crystal & method & formation energy [eV/atom] \\
\hline
quadruple perovskite Cu$_3$CdFe$_4$O$_{12}$ & r2SCAN & -1.2 \\